formula	space group	method	computed band-gap energy [eV]
NiMn(OH)2Cl2	P3m1, #156	HSE	3.63
Sr2InSi2	P4/mbm, #127	r²SCAN	0.00